strontium iridium germanide Sr₃IrGe₃ (space group Cmcm, no. 63) by r²SCAN -> Ir-site Vzz 17.7 ×10²¹ V/m², ηQ(Ir) 0.71, Ir quadrupolar coupling constant CQ (absolute value) 350 MHz, highest-frequency Ir NQR line 189 MHz
PrOI (praseodymium oxyiodide) (space group P4/nmm, no. 129) by r²SCAN+rVV10 and r²SCAN -> electron-polaron mass m_pol 2.7 m_0
intermetallic BaIr₂In₃ (space group Cmcm, no. 63) by r²SCAN -> Ir-site Vzz -18.4 ×10²¹ V/m², ηQ(Ir) 0.06
AlPO₄ (aluminium phosphate) (space group P2₁, no. 4) by r²SCAN (remark: signs depend on the cell's orientation) -> electro-optic coefficient r43 0.10 pm/V, electro-optic coefficient r61 0.07 pm/V
In₂O₃ (indium(III) oxide) (space group Pnma, no. 62) by HSE06+SOC -> Seebeck coefficient at zero doping and 900 K with 1/τ(E) ∝ DOS(E) -855 μV/K
RbY6C2Br12 (space group P-1) by r²SCAN+rVV10 -> hole mass along an axis tilted 9° from [11̄0] 3.3 m_0, hole mass along an axis tilted 8° from [110] 9.6 m_0
magnesium niobium oxide MgNb₂O₄ (space group Pbcm, no. 57) by HSE06+SOC -> Seebeck coefficient at zero doping and 900 K with 1/τ(E) ∝ DOS(E) 1029 μV/K
mercury cadmium sulfide Hg₃CdS₄ (space group Pmn2₁, no. 31) by r²SCAN+rVV10 -> root-mean-square displacement of sulfur atoms along a at 298 K 0.144 Å, u_rms(S) along b at 298 K 0.143 Å, root-mean-square displacement of sulfur along the c axis at 298 K 0.145 Å
intermetallic Fe₂GaAl (space group P4/mmm, no. 123) by r²SCAN -> n(Fe 3d) per atom summed over filled states 6.8, barycentre of the filled part of the Fe 3d band referenced to the Fermi energy -2.88 eV, n(Ga 4s) per atom summed over filled states 1.1, barycentre of the filled part of the Ga 4s band referenced to the Fermi energy -7.84 eV, n(Ga 4p) per atom summed over filled states 2.6, barycentre of the filled part of the Ga 4p band referenced to the Fermi energy -4.44 eV
iron cobalt silicide Fe₅Co₆Si (space group Immm, no. 71) by r²SCAN+SOC -> orbital contribution to the Si magnetic moment with spins oriented along the c axis -0.003 Bohr magnetons, μ_orb of Si (spins ∥ b) -0.003 Bohr magnetons
zircon-type hafnium silicate (space group I4₁/amd, no. 141), V(O)-mediated Cl(O) diffusion, singly positive by r²SCAN (remark: only the highest hops were relaxed with spin polarisation) -> Em (along [0 0 1] and possibly other directions) 4.19 eV
intermetallic NiRh₃Pt (space group C2/m, no. 12) by r²SCAN+SOC -> magnetic anisotropy constant K 0.79 MJ/m³, magneto-crystalline anisotropy energy E_MCA 0.33 meV per magnetic atom, magnetocrystalline anisotropy field μ₀H_A 5.7 T, κ (magnetic hardness) 2.86, theoretical maximum energy product 24 kJ/m³
LaAu2Zn3 (space group P6/mmm) by r²SCAN -> Au quadrupolar coupling constant CQ (absolute value) 225 MHz, highest-frequency Au NQR line 113 MHz
lanthanum rhodium iridium boride La₂Rh₃Ir₂B₄ (space group Fmmm, no. 69) by r²SCAN -> Ir-site Vzz 16.7 ×10²¹ V/m², ηQ(Ir) 0.19
La8Rh5Ir (space group I-4) by r²SCAN -> Ir-site Vzz -29.9 ×10²¹ V/m², ηQ(Ir) 0.00, Ir quadrupolar coupling constant CQ (absolute value) 590 MHz, highest-frequency Ir NQR line 295 MHz
BaGe₂O₅ (barium digermanate) (space group Cmce, no. 64), Al(Ge), 8f position, fractional coordinates 0, 0.17, 0.82, synthesis conditions most favouring the defect by r²SCAN with HSE06 band edges (remark: further charges may be stable) -> defect formation energy with EF halfway between the VBM and CBM 0.73 eV
CdO (cadmium oxide) (space group P6₃mc, no. 186) by HSE06+SOC -> Seebeck coefficient at zero doping and 600 K with 1/τ(E) ∝ DOS(E) -831 μV/K, Seebeck coefficient at zero doping and 900 K with 1/τ(E) ∝ DOS(E) -538 μV/K
IrNaIO₆ (space group P312, no. 149), 193Ir Mössbauer spectrum by r²SCAN -> Ir Mössbauer ΔEQ -4.08 mm/s, Ir-site Vzz -26.0 ×10²¹ V/m², ηQ(Ir) 0.31
intermetallic Li₄Hg (space group I4/m, no. 87) by r²SCAN -> Hg quadrupolar coupling constant CQ (absolute value) 46.8 MHz, highest-frequency Hg NQR line 23.4 MHz
Ge5Te4S (space group Imm2) by r²SCAN+SOC (remark: The undoped crystal's own electrons and holes change the coefficient by 10 μV/K or more up to 10¹⁹ per cm³ at 600 K and up to 10¹⁹ at 900 K, and the second set's often at heavier doping and lower temperature too. Those values hang on the gap, and on giving electrons and holes the same relaxation time. r2SCAN usually makes a gap too narrow) -> thermopower S (undoped, b direction, 300 K) -207 μV/K, thermopower S (undoped, b direction, 600 K) -12 μV/K, thermopower S (undoped, b direction, 900 K) 68 μV/K
Rb₂TiF₆ (rubidium hexafluorotitanate) (space group P6₃mc, no. 186), p-type transport by HSE06+SOC (remark: The holes are so heavy that they may hop rather than move in bands, which the calculation assumes) -> thermoelectric power (TEP) at 900 K with doping of 1e+18 per cubic centimetre 940 μV/K, thermoelectric power (TEP) at 900 K with doping of 1e+19 per cubic centimetre 741 μV/K, thermoelectric power (TEP) at 900 K with doping of 1e+20 per cubic centimetre 543 μV/K, thermoelectric power (TEP) at 900 K with doping of 1e+21 per cubic centimetre 344 μV/K
In₂AgAsS₂ (space group I4̄m2, no. 119), Mn(In), optimal growth conditions for forming the defect by r²SCAN+rVV10 with HSE06 band edges -> defect formation energy with EF halfway between the VBM and CBM 1.04 eV
Yb on diamond (001) by r²SCAN -> interfacial energy γ 2.39 J/m^2
intermetallic HfTiMnCo (space group P4mm, no. 99) by r²SCAN+SOC -> orbital magnetic moment of manganese with spins along [110] 0.000 Bohr magnetons, orbital magnetic moment of cobalt with spins along [110] 0.045 Bohr magnetons